Computed values

## amorphous InGa3Zn2O8 capped with amorphous Al2O3, O atom (bonded to 3 Al at 1.80 to 1.89 Å; 4.8 Å into the amorphous Al2O3 from the interface) in a stack
PBEsol ΔSCF on HSE06 geometries results
remark: atoms' shifts narrowly missed their lab check; one small model of the interface; includes this model's interface dipole
core-level O 1s binding-energy shift (relative to the mean line inside the amorphous InGa3Zn2O8): -0.35 eV
initial-state part of the O 1s shift (relative to the mean line inside the amorphous InGa3Zn2O8): -1.39 eV
final-state (screening) part of the O 1s shift (relative to the mean line inside the amorphous InGa3Zn2O8): 1.04 eV

## non-crystalline In–Ga–Zn oxide with [In]:[Ga]:[Zn] = 1:3:6, Zn atom (neighbours O at 1.89, 1.93, 2.01 and 2.01 Å; nearest metal Ga at 2.81 Å; 4.57 Å from the defect) at an O vacancy (charge +1; the missing O was bonded to 2 Ga and 1 Zn; nearest metals Ga at 1.7 Å, Ga at 1.8 Å, Zn at 2.6 Å, Zn at 3.2 Å and Ga at 3.3 Å)
DFT-r2SCAN results
remark: a learned potential made the glass; this form is never the stable one in HSE06
net s spin on the atom (in its PAW sphere): 0.002 electrons
net p spin on the atom (in its PAW sphere): 0.002 electrons
net d spin on the atom (in its PAW sphere): 0.002 electrons

## gaseous CH2FCH2⁻, singlet, in loosely held pieces, anion of: 2-fluoroethyl radical
ωB97X-D3(BJ) results
zero-point energy: 1.401 eV
lowest harmonic wavenumber: 113 cm-1
highest harmonic wavenumber: 3190 cm-1

## the aqueous equilibrium [Ga(H2O)6]³⁺ + C6H5N3 ⇌ [Ga(C6H5N3)(H2O)5]³⁺ + H2O, ligand, in any protonation state: benzotriazole
ωB97M-V/SMD//B3LYP-D4 with 12 explicit outer waters results
remark: this method missed its lab check; the method's mean absolute error on like measurements is 1.8 log units
log10 of the binding constant at 25 °C: -1.7
standard Gibbs energy of reaction at 25 °C: 9.4 kJ/mol

## wurtzite AlN with 8.33% Li and 8.33% P on the cation sublattice, zero pressure, one Al40Li4P4N48 SQS, single-domain state
r²SCAN+rVV10 results
remark: not checked against measurements
piezoelectric constant e33: 1.28 C/m²
piezoelectric constant e31: -0.55 C/m²
piezoelectric constant e15: -0.27 C/m²
piezoelectric constant e31,f of a clamped film: -0.98 C/m²

## Sb_Cu in Cu(100) (site depth 5.4 Å)
rev-vdW-DF2 results
remark: this method missed its lab check on pure metals
substitution energy (Sb taken from gaseous SbH3 minus 3/2 H2, Cu returned to solid Cu): -0.86 eV

## F* on Ir(111), fluorine coverage of 1.7 nm⁻², most stable position
r²SCAN+rVV10 on rescaled rev-vdW-DF2 geometries results
remark: the same calculation in rev-vdW-DF2 missed its lab check on pure metals
adsorption energy (F taken from gaseous HF minus ½ H2, negative if exothermic): 0.16 eV

## polar orthorhombic (Pca21) ZrO2 with Gd on 6.25% of the cation sites and compensating vacancies on 1.56% of the O sites, (001)-oriented film, ε = +1% (biaxial), one Zr30Gd2O63 special quasirandom structure, monodomain, x1 along the long cell axis, x3 along P referenced to fluorite
r²SCAN+rVV10 results
clamped-ion piezoelectric constant e33: 0.59 C/m²
internal-strain part of the piezoelectric constant e33: -2.17 C/m²
clamped-ion elastic constant C33: 410 GPa

## the gas-phase dissociative electron attachment e⁻ + GaMe2F → GaMe2 + F⁻
PBE0-D3(BJ)//ωB97X-D3(BJ) results
remark: not checked against measurements
thermochemical threshold energy at 0 K: 2.44 eV

## rutile TiO2 with 1 Sn for Ti in 8 formula units, (110) film clamped to the lattice of IrO2, space group P1, the ideal rutile cell's axes a ≤ b
DFT-PBEsol results
remark: not checked against measurements; the cell is polar, so this may be a frozen ferroelectric's response; undoped rutile TiO2 comes out much too soft; includes local shifts around the defects
ionic polarization from formal charges: 17.5 μC/cm²

## porous organosilicate glass (SiCOH) with two methyl groups to three Si (modelled as Si27C18O45H54), one He atom, at one cell's bottleneck, centred 2.95 Å from the nearest atom of the undisturbed glass, closest contact He to H 2.96 Å
r²SCAN+rVV10 results
remark: the glass is a bond-switching model
length of the hop over the barrier: 2.6 Å
largest net move of an atom of the glass in the hop over the barrier: 0.0 Å
barrier of that single hop from its shallower side (at coarser settings): 0.00 eV
barrier of that single hop from its deeper side (at coarser settings): 0.00 eV

## C-type Y2O3, N-for-O substitution (NO), charge 0, spin 1/2, about C1 symmetry, nucleus: Y with 5 O at 2.22 to 2.33 Å and 1 N at 2.42 Å, 2.42 Å from the atom with the most spin
DFT-HSE06 results
net spin on the atom (in its Voronoi cell): 0.038 electrons
net s spin on the atom (in its PAW sphere): 0.004 electrons
net p spin on the atom (in its PAW sphere): 0.038 electrons
net d spin on the atom (in its PAW sphere): 0.031 electrons
net f spin on the atom (in its PAW sphere): 0.009 electrons

## monoclinic HfO2 (P21/c), As on Hf's site, charge -1
DFT-r2SCAN results
Bader charge of O (mean over 2 atoms 1.8 Å from the defect's centre): -1.27 e
Bader charge of O (one atom 1.9 Å from the defect's centre): -1.27 e
Bader charge of O (mean over 3 atoms 2.6 Å from the defect's centre): -1.30 e
Bader charge of O (one atom 2.7 Å from the defect's centre): -1.31 e
Bader charge of Hf (one atom 3.1 Å from the defect's centre): 2.63 e
Bader charge of Hf (mean over 2 atoms 3.4 Å from the defect's centre): 2.65 e

## InGaZnO4 (P2/m), Ga on Zn's site next to a vacancy of In, with its cations ordered, in its lowest form at each charge
HSEsol results
remark: not checked against measurements
relaxation volume (charge -1, Fermi level at the valence band top): -0.5 Å³
relaxation volume (charge -1, Fermi level at the conduction band bottom): -4.1 Å³

## sinoite (Si2ON2), Se-for-N substitution (SeN), μ_i = μ_i(pure element) for every species
rev-vdW-DF2 with HSE06 band edges results
remark: not converged with the cell's size; not checked against measurements
formation energy with Fermi level in mid gap: 4.79 eV
most stable charge with Fermi level in mid gap: 1 e

## wet-etch step in which aqueous NH2O⁻ breaks the Si-H bond of the silicon model cluster Si(SiH3)3-H, plus 3 explicit H2O, etchant conc. 1 M, proceeding associatively
LC-ωPBE-D3(BJ)/SMD//B3LYP-D4 results
remark: this method missed its lab check; the change with temperature is unreliable
log10 of the Eyring rate per bond in s⁻¹ (80 °C, 1 mol/L of etchant): -0.6

## TiBr3* decomposition to TiBr2* + Br* on the Si termination of C49-TiSi2(021) in the a < c < b cell setting
rev-vdW-DF2 results
remark: this method puts whole depositions too far uphill; the surface itself rearranges
reaction energy (each species adsorbed separately): -0.20 eV

## thermal ALD of RuAl on Al-terminated RuAl(100) from Ru(tmm)(CO)3, then Al(C2H5)3, doses: 10 Pa for 2 s then 100 Pa for 10 s, with 5 s purges, tmm: trimethylenemethane
a mean-field microkinetic model on optB88-vdW//rev-vdW-DF2 (worse than guessing on published processes) results
remark: this model missed its lab check; growth from the precursor alone may be false; the model has no sink for the precursor's carbon, so any that stays limits growth; the cycles deposit an excess of the co-reactant's metal, off the film's composition, with solid Al2O3 favoured; the co-reactant alone keeps depositing its own metal
net Al growth per cycle (400 °C): 290000 atoms/nm²
net Ru growth per cycle (400 °C): 2.1 atoms/nm²

## tetragonal (P42/nmc) ZrO2 co-doped with 6.25 at.% La and 6.25 at.% Nb (cation basis), no applied stress, one SQS realization with cell contents Zr28La2Nb2O64
r²SCAN+rVV10 results
effective coordination number of La: 7.9
mean bond length of La: 2.414 Å
effective coordination number of Zr: 6.6
mean bond length of Zr: 2.153 Å
effective coordination number of Nb: 4.3
mean bond length of Nb: 1.919 Å

## O_Se + V_Se pair on opposite faces of a free-standing 2H-MoSe2 monolayer
DFT-HSE06 results
remark: such values missed their lab check
transition level above valence band (+1/0): -0.01 eV
transition level below conduction band (+1/0): 1.99 eV
transition level relative to the vacuum level (+1/0): -5.73 eV
transition level above valence band (0/-1): 1.50 eV
transition level below conduction band (0/-1): 0.48 eV
transition level relative to the vacuum level (0/-1): -4.22 eV

## a Ge dangling bond (backed by three Ge) near the interface of SiO2 on Ge(001), 0.7 Å into the Ge from interface 1, total charge +1, reaction: Ge-H + H on an anion → bare Ge + H2
DFT-r2SCAN results
remark: one path at one site in one model; the reactants have a lower arrangement; not checked against measurements
energy of the initial state relative to the neutral dangling bond alone, H2 in the gas and a hole at the valence edge of Ge: 0.38 eV

## the reaction Ni(acac)2* → Ni(CH3C(O)CC(CH3)O)(acac)* + H* on Al/Ni-terminated NiAl(110), acac: acetylacetonate
harmonic transition-state theory on rev-vdW-DF2 results
remark: this method missed its lab check on barriers; a much lower path may exist
log10 of the forward rate constant in s⁻¹ (200 °C): -6.4
log10 of the forward rate constant in s⁻¹ (300 °C): -3.3
log10 of the forward rate constant in s⁻¹ (400 °C): -1.2
log10 of the backward rate constant in s⁻¹ (300 °C, per site at unit coverages): -11.2
log10 of the reaction probability per collision from the gas (300 °C): -5.7

## polar orthorhombic (Pca21) ZrO2 with Tb on 6.25% of the cation sites and compensating vacancies on 1.56% of the O sites, no applied stress, one SQS realization with cell contents Zr30Tb2O63
DFT-r2SCAN results
remark: not checked against measurements
mean optical permittivity: 4.95

## SiCl3CH2CHCH2 adsorbed on Ni/Si-terminated NiSi(111)
r²SCAN+rVV10//rev-vdW-DF2 results
remark: the same calculation in rev-vdW-DF2 missed its lab check on binding energies
harmonic free energy of adsorption at 10 Pa (200 °C): -0.53 eV
harmonic free energy of adsorption at 10 Pa (300 °C): -0.22 eV
harmonic free energy of adsorption at 10 Pa (400 °C): 0.09 eV